DFT results

rev-vdW-DF2 gives PbTeO3 [P21/c] a calculated electronic band gap of an unsupported layer of 2.86 eV.
DFT-r2SCAN gives Lu2NiIr [Fm-3m] a magnetization M of 0.00 μ_B/atom.
DFT-PBE predicts that NbW2B4 [Immm, No. 71] has a volume per atom of 9.9 Å^3/atom.
PBEsol, quasi-harmonic to first order gives ErPO4 (erbium phosphate) [Cmcm, No. 63] a mean linear thermal expansivity at room temperature calculated with the PBEsol functional of 7.4 ×10⁻⁶ K⁻¹, a DFT-PBEsol average linear TEC in the range 300–1000 K of 8.6 ×10⁻⁶ K⁻¹, a Grüneisen γ (PBEsol, 300 K) of 1.16, an a-axis thermal expansion coefficient at room temperature (PBEsol) of 7.9 ×10⁻⁶ K⁻¹, a b-axis coefficient of thermal expansion αb at room temperature calculated with PBEsol of 12.7 ×10⁻⁶ K⁻¹ and an axial thermal expansivity in the c direction at room temperature from DFT-PBEsol of 1.7 ×10⁻⁶ K⁻¹. When ErPO4 (zircon, I41/amd) is measured, the linear thermal expansion coefficient is 6 10⁻⁶/K (293 to 1273 K, dilatometer).
r2SCAN with independent particles and G0W0's gap, at long wavelengths gives BaSbS3 [P2_1/c, No. 14] (gap: G0W0, wavelength: 589, thickness: 500) a n(0) (IPA) of 2.22 and a Δn(ω→0) in the IPA of 0.054.
DFT-r2SCAN gives KCuTe2 [P4/nmm, No. 129] a volume per atom of 29.6 Å^3/atom.
DFT-HSE06 gives CuCdSi3As5 [P1, No. 1] a calculated Eg^dir of 1.34 eV, a mass density of 4.81 g/cm3 and an energy relative to competing phases of 17 meV atom⁻¹.
DFT-PBE gives CuAl4 [P4/mcc, No. 124] a magnetization M of 0.00 μ_B/atom.